We ran r2SCAN+rVV10//rev-vdW-DF2 on the loss of one H atom from adsorbed AlH(CH₃)I to the Al/Sc-terminated Al₃Sc(111) surface, leaving Al(CH₃)I* and H* (remark: this method puts whole depositions too far uphill) and found that its reaction energy (each species adsorbed separately) is -0.38 eV.
When the reaction CHCHCO* + O* → CCHCO* + OH* on Co(0001) is calculated with RPBE//rev-vdW-DF2 (remark: not checked against measurements), the reaction energy (each species adsorbed separately) is 0.34 eV.
When the reaction H2* → 2 H* on Al/Ni-terminated NiAl(110) precovered with 8.5 O per nm² (surface cell area 0.94 nm²) is calculated with rev-vdW-DF2 (remark: not checked against measurements), the reaction energy (each species adsorbed separately) is 0.12 eV.
When the reaction [C4H9S]* + Hf(MeCp)2Me2 → Me* + [C4H9S]Hf(MeCp)2Me (Hf(MeCp)2Me2 = dimethylbis(methylcyclopentadienyl)hafnium) at a full inhibitor layer of butanethiol (bound by BuSH + OH* → C4H9S* + H2O; 3.3 per nm²) on amorphous HfO₂ surface bearing 6.7 OH groups per nm² (1.19 nm² supercell) is calculated with r2SCAN+rVV10 (remark: not checked against measurements; one patch of a glass that a learned potential made; the separated products may be too high), the reaction energy (from the separated reactants to the separated products) is 0.41 eV.
When breakdown of Ir(C₂H₅)(CO)₃ already adsorbed on iridium (111) into Ir(CO)₃* and C₂H₅* is calculated with RPBE//rev-vdW-DF2 (remark: this method puts whole depositions too far uphill; a ligand is bound by another atom than usual), the reaction energy (each species adsorbed separately) is -0.38 eV.
We ran r2SCAN+rVV10 on the reaction HfCl4 → HfCl3* + Cl* at a full inhibitor layer of aniline (bound by aniline → C6H6N* + H*; 4.5 per nm²), less one molecule per cell, on clean C54-TiSi₂(001) surface (1.57 nm² supercell) (remark: not checked against measurements; the inhibitors move aside, over an unknown barrier; the slab has a lower form) and found that its reaction energy (from the separated reactants to the adsorbed products) is -0.66 eV.
We ran PBE0-D3(BJ) on r2SCAN+rVV10 geometries on the reaction Ta-O + NH3 → Ta-NH2 + H-O of one molecule with one Ta-O bond in Ta₂O₅ glass (at a typical 2.13 Å bond making Ta–O–Ta angles of 98° and 147°, target Ta bonded to 6 O, leaving O to 3 Ta) (remark: the same calculation in r2SCAN+rVV10 missed its lab check on reaction energies; a learned potential made the glass; other bonds change too; the search is unsure in glasses with a metal; the attacked bond doesn't fully break) and found that its reaction energy (from the free gas and the empty glass, negative if favourable) is 1.03 eV.
When the reaction Co(iPr-dad)* → Co* + iPr-dad* on Al/Co-terminated CoAl(110) (iPr-dad: 1,4-diisopropyl-1,4-diazabutadiene) is calculated with optB88-vdW//rev-vdW-DF2 (remark: this method puts whole depositions too far uphill; the program warned about an electronic state), the reaction energy (each species adsorbed separately) is -0.49 eV.